First-principles data

Task: estimate the r2SCAN result for Ga-site Sn (site 1 of 2) in ζ′-Ag2Ga (1 of 9 replaced).
Answer: substitution energy E_sub 0.47 eV

Q: What does PET-OMat-S (machine-learned potential) give for Sn-site In in ordered Sn0.5Ge0.5O2 (Pmn2_1, orthorhombic) (1 of 4 replaced)?
A: The substitution energy E_sub is 2.11 eV.

Task: estimate the HSE06@PBE result for the (11-20) surface of Li2GeWO6 (R-3) (10.1 Å film).
Answer: calculated smallest valence-to-conduction band gap at the same k-point 3.983 eV

Q: What does mBJ give for O7 Sc1 Si2 Y1 (C2, monoclinic)?
A: The calculated widest band gap in the vicinity of the Fermi level is 5.985 eV and the calculated E_LUMO − E_HOMO is 5.985 eV.

Q: What does PBEsol give for a neutral Mo vacancy in ZrMoN2 (P3m1) (under -0.5% of biaxial strain in the (0001) plane (on the ordered crystal's own axes), 36-atom cell)?
A: The density of states N(E) averaged over approximately EF ± 0.4 eV is 0.461 states/eV per atom.

Q: What does HSE06 give for ordered Sn0.25Si0.75O2 (C2/m, monoclinic)?
A: The calculated VBM–CBM gap is 5.32 eV.

Q: What does MACE-MPA-0+D3(BJ) (machine-learned potential) give for the (10-10) surface of wurtzite CdO (P6_3mc, hexagonal) (15.7 Å thick film)?
A: The surface energy γ is 0.92 J/m^2.
In the lab, CdO (Fm-3m) shows a mean surface energy of 0.5 J/m² (rough surface enthalpy from heat of dissolution of powder, heat of solution calorimetry).

Task: estimate the PBEsol result for Hf1 Li2 O6 W1 (R3, rhombohedral).
Answer: calculated widest band gap in the vicinity of the Fermi level 3.061 eV and calculated E_LUMO − E_HOMO 3.061 eV